First-principles data

a-Al2O3 (7.2 OH/nm²), reaction MoOF4 → MoOF3* + F* at a full inhibitor layer of (dimethylamino)trimethylsilane (bound by SiMe3(NMe2) + H* → SiC3H9* + C2H7N; 2.7 per nm²), in-plane cell area 1.11 nm², pressure of the gas 10 Pa
functional: transition-state theory on HSE06-D3(BJ)//r2SCAN+rVV10
remark: not checked against measurements; from a constrained structure, not a true saddle; one patch of a glass that a learned potential made; the product can fall back, so it assumes a further step that takes 1 s; the slab has a lower form; with estimated vibrations
log10 of the net rate per site in s⁻¹ at 250 °C, for this reaction in the absence of competing ones: -13.6
log10 of the net rate per site in s⁻¹ at 400 °C, for this reaction in the absence of competing ones: -13.8
log10 of the net rate per site in s⁻¹ at 550 °C, for this reaction in the absence of competing ones: -13.8